First-principles data

monoclinic Nb8C3N2 [C2/m] by DFT-r2SCAN => Im ε_inter at ħω = 0.5 eV 65, Im ε_inter at ħω = 0.75 eV 48, Im ε_inter at ħω = 1 eV 37, Im ε_inter at ħω = 1.25 eV 33, Im ε_inter at ħω = 1.5 eV 27, Im ε_inter at ħω = 2 eV 22
hexagonal Mg3AuGa3Ge2 [P-62m] by DFT-r2SCAN => Im ε_inter at ħω = 3 eV 26, Im ε_inter at ħω = 5 eV 5.5
hexagonal CuTaS2 [P63mc] by DFT-r2SCAN => Im ε_inter at ħω = 3 eV 7.6, Im ε_inter at ħω = 5 eV 9.0
tetragonal TiCuZn6 [P4/mmm] by DFT-r2SCAN => Im ε_inter at ħω = 0.5 eV 37, Im ε_inter at ħω = 0.75 eV 34, Im ε_inter at ħω = 1 eV 29, Im ε_inter at ħω = 1.25 eV 30, Im ε_inter at ħω = 1.5 eV 33, Im ε_inter at ħω = 2 eV 26
Ca2AuSn [P4/mmm] by DFT-r2SCAN => Im ε_inter at ħω = 3 eV 7.0, Im ε_inter at ħω = 5 eV 4.4
orthorhombic Ti2Rh3Pt3 [Pmmm] by DFT-r2SCAN => Im ε_inter at ħω = 3 eV 29, Im ε_inter at ħω = 5 eV 6.6
CaLa3N [Pm-3m] by r2SCAN+rVV10 => Im ε_inter at ħω = 3 eV 7.3, Im ε_inter at ħω = 5 eV 3.0
cubic ScGa7 [Fm-3m] by DFT-r2SCAN => Im ε_inter at ħω = 3 eV 14, Im ε_inter at ħω = 5 eV 4.0